DFT results

| Compound | Case | Method | Remark | Energy cost of removing a neutral hydrogen atom with all atomic positions fixed [eV] |
|---|---|---|---|---|
| H/Si(100) at a coverage of 5.1 nm⁻² (substrate initially bare with p(2×2) buckled dimers) | recoil ejection of H from the surface, kick along the outward normal to the H atom, which has 1 H-Si bond to the surface and is outermost, 1.18 nm² cell at 0 K | HSE06 on r²SCAN geometries | the same calculation in r2SCAN missed its lab check on differences between elements' cohesive energies | 3.49 |